Ga-site-doped InGaZnO$_{4}$ (R3m, Sn/(Sn + Ga) = 6.25 at.%, N_Sn = 7.7×10²⁰ cm⁻³), crystal with Ga and Zn in separate layers, periodic array of neutral dopants, at the undoped r2SCAN lattice, no spin-orbit coupling / r²SCAN (remark: the same calculation in HSE06 missed its lab check) / conductivity effective mass along c (pristine host, rigid-band model, same electron density): 0.395 m_0 / rigid-band optical mass m*$_{opt}$ perpendicular to c of the undoped crystal at matched electron density: 0.389 m_0
2H-MoSe2 (P63/mmc) with V on 2% of the Mo sites (3.2×10²⁰ cm⁻³), bulk layered crystal, periodic array of neutral dopants, at the undoped r2SCAN+rVV10 lattice, no spin-orbit coupling / LAK on r2SCAN+rVV10 geometries (remark: the same calculation in HSE06 missed its lab check) / m*$_{opt}$ along c (rigid-band model of the undoped host at the same hole density): 1.14 m_0 / m$_{opt}$,⊥c of the pristine host under rigid-band hole doping to the same carrier concentration: 0.869 m_0
4H-SiC:As (P63mc, [As] = 1.3×10²¹ cm⁻³, 2.78% of C sites), periodic array of neutral dopants, site beside 4 Si (hexagonal), at the undoped r2SCAN lattice, site symmetry 3m, no spin-orbit coupling / LAK on r2SCAN geometries (remark: the same calculation in HSE06 missed its lab check; another form is close in energy, and other methods may prefer it) / conductivity effective mass along c (pristine host, rigid-band model, same electron density): 0.707 m_0 / rigid-band optical mass m*$_{opt}$ perpendicular to c of the undoped crystal at matched electron density: 0.387 m_0
In-doped ZnO (P63mc, 1.39% of Zn sites substituted, 5.9×10²⁰ cm⁻³), periodic array of neutral dopants, at the undoped r2SCAN lattice, no spin-orbit coupling / TASK on r2SCAN geometries (remark: the same calculation in HSE06 missed its lab check) / conductivity effective mass along c (pristine host, rigid-band model, same electron density): 0.386 m_0 / rigid-band optical mass m*$_{opt}$ perpendicular to c of the undoped crystal at matched electron density: 0.404 m_0